Simulation summary

Q: What does RPBE give for molybdenum at the (11-24)[1-100] symmetric tilt grain boundary in hcp ruthenium (one solute per 0.65 nm² of boundary area) (remark: the same calculation in r2SCAN missed its lab check)?
A: The segregation energy from a substitutional site in bulk Ru (negative if bound) (most stable site) is -0.13 eV.